Calculated properties

In the lab, Ni (Fm-3m) shows a mean surface energy of 1.94 J/m² (at melting point, in vacuum, zero creep). With PET-OMat-S (machine-learned potential), we obtain for the (001) face of fcc Ni (8.8 Å film) a γ_surf of 2.44 J/m². Experiment gives ZnTe (F-43m) a surface energy of 0.56 J/m² ((110) face, fracture energy, fracture experiments). Calculations on the (10-10) face of wurtzite ZnTe (P63mc, hexagonal) (7.5 Å film) with PET-OMAD-S (machine-learned potential) yield a γ_surf of 0.28 J/m². With DFT-LDA, we obtain for the (001) surface of Ti2MoSi6 (C222) (6.5 Å film) (remark: doubtful: it includes the strain energy of another functional's geometry) a γ_surf of 2.29 J/m². Calculations on the (100) surface of Nb2VN3 (Pmn21) (8.7 Å film) with PET-MAD-S 1.6 (machine-learned potential) yield a γ_surf of 3.23 J/m². With GGA-PBE, we obtain for the (010) face of Zr3Ti2C5 (C2/m, monoclinic) (4.6 Å film) a γ_surf of 1.56 J/m². With GGA-PBEsol, we obtain for the (010) surface of BaSnS2 (P21/c) (12.1 Å film) a γ_surf of 0.23 J/m². Calculations on the (001) face of rock-salt InN (Fm-3m, cubic) (4.7 Å film) with LDA (VWN) (remark: doubtful: it includes the strain energy of another functional's geometry) yield a γ_surf of 1.11 J/m². Measurements on SiO2 (amorphous, fused silica) find a mean surface energy of 0.3 J/m² (approximate, solid-vapour). With BKS (force field), we obtain for the (100) surface of stishovite (SiO2) (P42/mnm) (12.7 Å film) a γ_surf of 3.05 J/m². With r2SCAN+rVV10, we obtain for the (11-20) face of PbSnSSe (R3m, rhombohedral) (8.5 Å film) a γ_surf of 0.33 J/m². Experiment gives Cu (Fm-3m) a mean surface energy of 1.65 J/m² (solid-vapor). With PW91, we obtain for the (311) face of Cu (Fm-3m, cubic) (9.7 Å film) a γ_surf of 1.91 J/m². Calculations on the (001) surface of ZrSi2 (Cmcm) (5.5 Å film) with SevenNet-0 (machine-learned potential) yield a γ_surf of 1.75 J/m². With MACE-MPA-0 (machine-learned potential), we obtain for the (11-20) face of Zn2SSe (P3m1, trigonal) (3.8 Å film) a γ_surf of 0.25 J/m². With MACE-MPA-0 (machine-learned potential), we obtain for the (100) face of NiSi (Pmmn, orthorhombic) (4.4 Å film) (remark: doubtful) a γ_surf of 1.68 J/m². Calculations on the (100) face of Sr2TiSnO6 (I4/m, tetragonal) (11.3 Å film) with rigid-ion Morse (force field) (remark: doubtful) yield a γ_surf of 1.68 J/m². With PET-MAD-S 1.6 (machine-learned potential), we obtain for the (100) face of WMoSi4 (C2/m, monoclinic) (7.8 Å film) a γ_surf of 2.13 J/m². Calculations on the (010) face of Ce2Al2GeSi (Imm2, orthorhombic) (4.2 Å film) with PET-OMat-S (machine-learned potential) yield a γ_surf of 0.93 J/m². Experiment gives Si3N4 (phase not stated) a mean surface energy of 1.8 J/m² (clean powder). Calculations on the (0001) face of β-Si3N4 (5.8 Å film) with PET-OMat-S (machine-learned potential) yield a γ_surf of 2.61 J/m². With optB88-vdW, we obtain for the (11-20) face of Zn5S4Se (R3m, rhombohedral) (7.7 Å film) (remark: doubtful: it includes the strain energy of another functional's geometry) a γ_surf of 0.56 J/m². Calculations on the (110) surface of Ti3MoCo2 (Fmm2) (8.6 Å film) with PET-OMat-S (machine-learned potential) yield a γ_surf of 2.23 J/m². With DFT-LDA, we obtain for the (11-20) surface of trigonal BaSi2 (P-3m1) (8.2 Å film) (remark: doubtful: it includes the strain energy of another functional's geometry) a γ_surf of 0.76 J/m². With GGA-PBEsol, we obtain for the (110) face of NbN (I41md, tetragonal) (5.1 Å film) (remark: doubtful: it includes the strain energy of another functional's geometry) a γ_surf of 3.07 J/m². Experiment gives SrF2 (fluorite, Fm-3m) a surface energy of 0.356 J/m² (controlled cleavage). With GGA-PBEsol, we obtain for the (110) face of cubic SrF2 (10.2 Å film) a γ_surf of 0.58 J/m². With GGA-PBEsol, we obtain for the (010) face of Cu3Al (P21/m, monoclinic) (4.0 Å film) a γ_surf of 1.78 J/m². With GGA-PBEsol, we obtain for the (11-20) face of NbVC (P3m1, trigonal) (6.0 Å film) a γ_surf of 3.43 J/m².